With PBE+D3(BJ), we obtain for the (110) facet of cubic diamond (carbon) (H-capped slab of thickness 5.0 Å) an electron affinity (EA) of 1.17 eV.
Calculations on the (112̄0) facet of Zn₂STe in R3m, No. 160 (film 4.0 angstroms in thickness) with DFT-PBE yield an electron affinity (EA) of 2.72 eV.
Calculations on the (101̄0) facet of 4H-silicon carbide (H-capped slab of thickness 8.0 Å) with DFT-PBEsol yield an electron affinity (EA) of 2.37 eV.
Calculations on a freestanding sheet of InGaS₂ in R3m, No. 160 (2 ML) with PBE+D3(BJ) (remark: doubtful) yield an electron affinity (EA) of 4.30 eV.
With DFT-PBEsol, we obtain for a (010) film of AuSe (about 8 Å thick, with Ag for the outermost Au) an electron affinity (EA) of 4.36 eV.
Calculations on the (112̄0) facet of Sn₂SeTe in R3̄m, No. 166 (film 8.7 angstroms in thickness) with LAK yield an electron affinity (EA) of 3.65 eV.
Calculations on the (101̄0) facet of wurtzite aluminum phosphide in P6₃mc, No. 186 (film 10.0 angstroms in thickness) with DFT (LDA) yield an electron affinity (EA) of 3.96 eV.
Calculations on the (112̄0) facet of Mg₂Hg₂S₃Se in R3m, No. 160 (film 8.4 angstroms in thickness) with DFT (r2SCAN) yield an electron affinity (EA) of 4.26 eV.
With DFT-PBEsol, we obtain for a film with its surfaces parallel to the (110) planes of barium telluride (about 10 Å thick, with calcium in place of the outermost barium) an electron affinity (EA) of 3.15 eV.
With DFT (LDA), we obtain for the (010) facet of M'-type yttrium tantalate (film 16.6 angstroms in thickness) an electron affinity (EA) of 3.75 eV.
With PW91, we obtain for the (112̄0) facet of Ga₂AlP₃ in P3m1, No. 156 (film 7.7 angstroms in thickness) an electron affinity (EA) of 4.28 eV.
Calculations on the (010) surface of Bi4PO4Cl in C2/m (3.8 Å film) with DFT-PBEsol yield an electron affinity (EA) of 3.40 eV.
Calculations on a sheet of ScSbSeTe2 in R3m (1 layer) with DFT-PBE (remark: doubtful) yield an electron affinity (EA) of 4.80 eV.
With PBE+D3, we obtain for a sheet of In6Te2Se3S in Cm (1 layer) (remark: doubtful) an electron affinity (EA) of 4.04 eV.
With HSE06@PBE, we obtain for the (112̄0) facet of alpha-germanium telluride in R3m, No. 160 (film 12.5 angstroms in thickness) an electron affinity (EA) of 3.91 eV. Experimentally, GeTe (R3m) has an electron affinity of 4.2 eV (2e+20 carriers per cm³, from Al-Al2O3-GeTe junction, tunnelling).
With DFT-PBE, we obtain for the (010) facet of In₂AlPSb₂ in Imm2, No. 44 (film 4.4 angstroms in thickness) an electron affinity (EA) of 3.92 eV.